First-principles data

- rutile GeO2 (P42/mnm), Co on Ge's site, charge -2, spin 3/2, about D2h symmetry, nucleus: Ge with 6 O at 1.81 to 1.96 Å, 3.4 Å from the atom with the most spin, mean of 4 alike: PBEsol on HSE06 geometries nuclear quadrupole coupling constant C_Q of ⁷³Ge -11.6 MHz, spin density integrated over the atom's Voronoi cell 0.003 electrons